Calculated properties

amorphous-phase InGaZnO₄, Ga atom (bonded to 4 O; 3.42 Å from the defect) at an O vacancy (charge +2; the missing O was bonded to 1 In and 3 Zn; nearest metals Zn at 2.0 Å, Zn at 2.1 Å, In at 2.3 Å, Zn at 2.6 Å and In at 3.2 Å)
functional: r2SCAN
remark: not checked against measurements; a learned potential made the glass; without the cell's charged background, about 0.2 eV higher per unit of positive charge; with the core hole its sign may differ
initial-state ΔBE(Ga 1s) vs. the Ga mean in the defect-free film: 0.02 eV
initial-state chemical shift of the Ga 1s XPS binding energy from the same atom's defect-free value: 0.43 eV